{"compound": "gas-phase reaction SnH2(NH3) → SnH2 + NH3", "method": "r2SCAN-D4//PBE0-D3(BJ)", "remark": "not checked against measurements", "BDE at 298 K [kJ/mol]": 90.6}